First-principles data

* As2Mo2P in Cm, no. 8: hybrid DFT (HSE06) (remark: doubtful: it includes the strain energy of another functional's geometry) energy difference ΔE with respect to the Imm2 arrangement having 30% dissimilar-atom pairs -26.79 meV/atom